- rock salt AlN with C on 2.08% of the anion sites and O on 2.08% of the anion sites, Al$_{48}$CN$_{46}$O supercell, zero stress: r2SCAN+rVV10 average Bader charge per Al atom 2.54 e, average Bader charge per N atom -2.55 e, average Bader charge per C atom -3.21 e, average Bader charge per O atom -1.81 e
- layered hexagonal (held flat) Al0.75Sc0.25N with O on 6.25% of the anion sites and compensating vacancies on 2.08% of the cation sites, clamped to the wurtzite phase's (0001) plane at +3% biaxial strain, one quasi-random Al35Sc12N45O3 cell: r2SCAN+rVV10 average Bader charge per Al atom 2.52 e, average Bader charge per Sc atom 1.88 e, average Bader charge per N atom -2.35 e, average Bader charge per O atom -1.62 e
- sphalerite-type Al$_{0.67}$Sc$_{0.33}$N with 2.08% Si occupancy of the cation sites and 2.08% C occupancy of the anion sites, stress-free, Al$_{31}$Sc$_{16}$SiCN$_{47}$ SQS supercell, one configuration: r2SCAN+rVV10 average Bader charge per Al atom 2.48 e, average Bader charge per Sc atom 1.87 e, average Bader charge per Si atom 3.04 e, average Bader charge per N atom -2.27 e, average Bader charge per C atom -2.98 e
- layered hexagonal (held flat) AlN with Ca on 8.33% of the cation sites and Hf on 8.33% of the cation sites, clamped to the wurtzite phase's (0001) plane at +3% biaxial strain, one quasi-random Al40Ca4Hf4N48 cell: r2SCAN+rVV10 average Bader charge per Al atom 2.51 e, average Bader charge per Ca atom 1.37 e, average Bader charge per Hf atom 2.35 e, average Bader charge per N atom -2.41 e
- sphalerite-structure Al$_{0.67}$Sc$_{0.33}$N:(Ca,Ti) with 4.17 at.% Ca and 4.17 at.% Ti relative to all cations, stress-free, Al$_{28}$Sc$_{16}$Ti$_2$Ca$_2$N$_{48}$ SQS supercell, one configuration: r2SCAN+rVV10 average Bader charge per Al atom 2.48 e, average Bader charge per Sc atom 1.86 e, average Bader charge per Ca atom 1.41 e, average Bader charge per Ti atom 2.02 e, average Bader charge per N atom -2.21 e
- (Zn, Hf)-codoped w-AlN with Zn on 16.7% and Hf on 16.7% of cation sites, film orientation (0001), +1% biaxial strain, Al$_{32}$Zn$_8$Hf$_8$N$_{48}$ simulation cell, one quasi-random structure: r2SCAN+rVV10 average Bader charge per Al atom 2.50 e
- anion-site As-doped (2.08%) layered hexagonal AlN, constrained flat, Al$_{48}$N$_{47}$As supercell, zero stress: r2SCAN+rVV10 average Bader charge per Al atom 2.52 e, average Bader charge per N atom -2.53 e, average Bader charge per As atom -2.38 e
- AlN with dual cation substitution by Be (8.33%) and Zr (8.33%) in the layered-hexagonal (h-BN-type) phase, layers held planar, stress-free, Al$_{40}$Be$_4$Zr$_4$N$_{48}$ SQS supercell, one configuration: r2SCAN+rVV10 average Bader charge per Al atom 2.52 e, average Bader charge per Be atom 1.75 e, average Bader charge per Zr atom 2.31 e, average Bader charge per N atom -2.44 e